Compound & Case & Method & Remark & Electronic reaction energy [eV] & Reaction free energy with each gas at 1 bar (200 °C) [eV] & Reaction free energy with each gas at 1 bar (300 °C) [eV] & Reaction free energy with each gas at 1 bar (400 °C) [eV] \\
\hline
reaction Ru(Me-amd)2(CO)2(g) + 10/3 O3(g) → Ru(s) + 6 CO2(g) + 4 HCN(g) + 7 H2(g) & Me-amd: N,N'-dimethylacetamidinate & r²SCAN+rVV10//rev-vdW-DF2 & this method missed its lab check, putting depositions too far uphill & -17.49 & -26.98 & -28.63 & -30.28 \\
the reaction Zr(N(CH3)2)3Cp(g) + 2 [AlI3]2(g) + 13/2 H2(g) → ZrAl3(s) + AlHI2(g) + 3 CH3NCH2(g) + 5/2 C2H4(g) + 10 HI(g) & - & optB88-vdW//rev-vdW-DF2 & this method missed its lab check, putting depositions too far uphill & 16.39 & 10.38 & 9.24 & 8.13 \\
reaction Ni(Me-amd)2(g) → Ni(s) + 2 CH3CHNCH3(g) + 2 HCN(g) + H2(g) & Me-amd: N,N'-dimethylacetamidinate & optB88-vdW//rev-vdW-DF2 & this method missed its lab check, putting depositions too far uphill & 2.80 & -0.52 & -1.12 & -1.70 \\
W(CH₃)₆/N₂O process for W, W(CH₃)₆(g) + 12 N₂O(g) → W(s) + 6 CO₂(g) + 9 H₂(g) + 12 N₂(g) & - & optB88-vdW//rev-vdW-DF2 & this method missed its lab check, putting depositions too far uphill & -28.74 & -39.38 & -41.18 & -43.02 \\
reaction [Al(CH3)2Cl]2(g) + 1/3 [CuI]3(g) → Cu(s) + Al(CH3)2I(g) + Al(CH3)Cl2(g) + CH3(g) & - & rev-vdW-DF2 & this method missed its lab check, putting depositions too far uphill & 2.29 & 0.86 & 0.59 & 0.33 \\
reaction MoCp2Cl2(g) + 2 CH3CH2OH(g) → Mo(s) + 2 CpH(g) + 2 CH3CHO(g) + 2 HCl(g) & - & RPBE//rev-vdW-DF2 & this method missed its lab check, putting depositions too far uphill & 1.99 & -0.81 & -1.29 & -1.77 \\
the reaction Mo(C6H6)2(g) + 2 SiH3N(CH3)2(g) → MoSi2(s) + C6H6(g) + 2 CH3NCH2(g) + 3 C2H2(g) + 4 H2(g) & - & rev-vdW-DF2 & this method missed its lab check, putting depositions too far uphill & 6.84 & 1.36 & 0.38 & -0.62 \\
reaction Ni(Me-amd)2(g) + 2 SiH2I2(g) → NiSi(s) + 2 CH3NC(CH3)NCH2(g) + SiI4(g) + 3 H2(g) & Me-amd: N,N'-dimethylacetamidinate & RPBE//rev-vdW-DF2 & this method missed its lab check, putting depositions too far uphill & 0.67 & -1.40 & -1.75 & -2.11 \\
reaction 2 [AlH(CH3)2]2(g) + 1/4 [CuCl]4(g) → CuAl(s) + 2 Al(CH3)3(g) + Al(CH3)2Cl(g) + 2 H2(g) & - & rev-vdW-DF2 & this method missed its lab check, putting depositions too far uphill & -0.48 & -2.45 & -2.82 & -3.20 \\
growth of solid Ti₅Si₃ from vapor-phase reactants (5 TiI₄ + 23 SiH₃N(CH₃)₂ → Ti₅Si₃ + 23 CH₃NCH₂↑ + 20 SiH₃I↑ + 16 H₂↑) & - & RPBE//rev-vdW-DF2 & this method missed its lab check, putting depositions too far uphill & 30.88 & 6.30 & 2.11 & -2.09 \\
reaction 3 Al(C2H5)3(g) + 2 NiCp(NO)(g) → Ni2Al3(s) + 2 CH2CHCHCH2(g) + 6 C2H4(g) + 3 C2H6(g) + 2 CO(g) + 1/2 H2(g) + N2(g) & - & optB88-vdW//rev-vdW-DF2 & this method missed its lab check, putting depositions too far uphill & -1.84 & -8.61 & -9.90 & -11.17 \\
the reaction Co(acac)2(g) + 1.269 Al(CH3)3(g) → Co(s) + 1.269 Al(acac)(CH3)2(g) + 0.6538 CHCCHCO(g) + 0.4038 CO2(g) + 1.904 CH4(g) & acac: acetylacetonate & optB88-vdW//rev-vdW-DF2 & this method missed its lab check, putting depositions too far uphill & -1.53 & -2.96 & -3.23 & -3.50 \\
the reaction Ir(MeCp)(cod)(g) + 9/2 CH3OH(g) → Ir(s) + 7 C2H4(g) + 9/2 HCHO(g) & cod: 1,5-cyclooctadiene & RPBE//rev-vdW-DF2 & this method missed its lab check, putting depositions too far uphill & 4.99 & -0.75 & -1.77 & -2.78 \\
the reaction Ni(CH2CHCH2)Cp(g) + 4 SiH2I2(g) → NiSi2(s) + CpH(g) + 2 SiI4(g) + 3/2 C2H2(g) + 9/2 H2(g) & - & optB88-vdW//rev-vdW-DF2 & this method missed its lab check, putting depositions too far uphill & 1.69 & -0.69 & -1.12 & -1.55 \\